Simulation summary

With SOGGA, we obtain for monoclinic Nb₁₀LiGa₇ (Cm, #8) (near configuration) a density of states within about 0.4 eV of the Fermi level of 0.548 states/eV per atom.
Calculations on a neutral N vacancy (next to 2 Ga and 4 Sc) in monoclinic ordered Sc₀.₅Ga₀.₅N (C2/m, #12) (32-atom cell, μi = μi(pure element)) with LDA (remark: doubtful: it includes the strain energy of another functional's geometry) yield a formation energy of 3.7 eV.
With HSE06, we obtain for the orthorhombic ordered Cd₀.₂₅Zn₀.₇₅S (100) surface (Pmn2₁, #31) (slab thickness = 9.6 Å) an ionization potential of 6.7 eV.
Calculations on Se replacing O in cubic SrSiO₃ (strontium metasilicate) (Pm3̄m, #221) (sublattice concentration 1/24) with r2SCAN yield a mean distance from the doped site to its 2 nearest neighbours of 2.358 Å and a change in volume per atom of 11.02 %.